Simulation summary

- 3R-LaCuO$_{2}$, -2.4% equibiaxial strain in (0001): PBEsol+U theoretical energy band gap 3.25 eV
- Zr$_{2}$GaSb$_{3}$ (P$\bar{4}$m2): HISS DOS near E$_{F}$ (about ±0.2 eV) 0.264 states/eV per atom
- BaRhNiGa₂ (I4̄m2, tetragonal): TM theoretical energy band gap 0.00 eV
- Hf$_{3}$N$_{4}$ (hafnium(IV) nitride) (C2/m), -1.5% equibiaxial strain in (001): vdW-DF2 energy relative to the unstrained structure 7.501 meV per atom, avg. in-plane stress (+ = tension) -5.786 GPa
- CdGaAlSTe$_{3}$ (P1): GGA-PBEsol volume per atom 29.3 Å³/atom
- Nb$_{3}$VGa$_{2}$C$_{2}$ (P3m1): r²SCAN unit-cell parameter a 3.089 Å, unit-cell parameter c 13.36 Å, mass density 7.414 g/cm3, ⟨d$_{NN}$⟩ 2.292 Å
- Rh5Mg (Cmmm): GGA-PBEsol (remark: without LO-TO splitting) highest-frequency Γ mode without LO–TO splitting 318 cm^-1
- ScRhPt₂ (P4/mmm, tetragonal): GGA-PBEsol formation energy per atom -0.93 eV atom⁻¹
- InAl$_{4}$PSb$_{4}$ (R3m): HISS volume per atom 28.2 Å³/atom
- Y₂LuAlS₆ (R3), fixed Y₂ScAlS₆ cell: r²SCAN ⟨d$_{NN}$⟩ 2.492 Å, average distance from the Lu site to its 6 nearest neighbors 2.639 Å
- Lu2NSeF (C2/m): AM05 volume per atom 17.2 Å³/atom
- Ga$_{2}$S$_{3}$ (gallium(III) sulfide) (Imm2), -0.5% equibiaxial strain in (001): B1WC theoretical lowest direct band-gap energy E$_{dir}$ 2.672 eV [observed: unstrained Ga2S3 (Cc): band gap 3.4 eV]